Simulation summary

Task: estimate the derived from displacements and Berry phases for the dielectric response (r²SCAN+U) result for cryolite-type Na₃TiF₆.
Answer: lowest IR-active phonon frequency 51 cm⁻¹

Task: estimate the derived from displacements and Berry phases for the dielectric response (r²SCAN) result for CuMnO2 in C2/m.
Answer: lowest IR-active phonon frequency 124 cm⁻¹

Task: estimate the derived from displacements and Berry phases for the dielectric response (r²SCAN+U+rVV10) result for YMoO3 in Pnma.
Answer: lowest IR-active phonon frequency 111 cm⁻¹

Task: estimate the derived from displacements and Berry phases for the dielectric response (r²SCAN+U) result for Fe₃CrV₄O₁₆ in #10.
Answer: lowest IR-active phonon frequency 156 cm⁻¹

Q: What does derived from displacements and Berry phases for the dielectric response (r²SCAN+U) give for RbCr₃O₈ in #12?
A: The lowest IR-active phonon frequency is 56 cm⁻¹.

Task: estimate the derived from displacements and Berry phases for the dielectric response (r²SCAN) result for gadolinium oxytelluride (Gd₂O₂Te) in #139.
Answer: lowest IR-active phonon frequency 66 cm⁻¹

Task: estimate the derived from displacements and Berry phases for the dielectric response (r²SCAN+U) result for Li5Fe3Sb2O10 in P1.
Answer: lowest IR-active phonon frequency 63 cm⁻¹

Task: estimate the derived from displacements and Berry phases for the dielectric response (r²SCAN) result for Ca₃VO₆ in #36.
Answer: lowest IR-active phonon frequency 124 cm⁻¹

Q: What does derived from displacements and Berry phases for the dielectric response (r²SCAN+U) give for Ba₂MnO₃ in #15?
A: The lowest IR-active phonon frequency is 89 cm⁻¹.

Task: estimate the derived from displacements and Berry phases for the dielectric response (r²SCAN+U) result for V₃MoO₆ in #146.
Answer: lowest IR-active phonon frequency 230 cm⁻¹

Q: What does derived from displacements and Berry phases for the dielectric response (r²SCAN+U) give for Ca₃Fe₂Zr₂SiO₁₂ in #142?
A: The lowest IR-active phonon frequency is 77 cm⁻¹.

Task: estimate the derived from displacements and Berry phases for the dielectric response (r²SCAN+U) result for ZnCoSi₂O₆ in #15.
Answer: lowest IR-active phonon frequency 157 cm⁻¹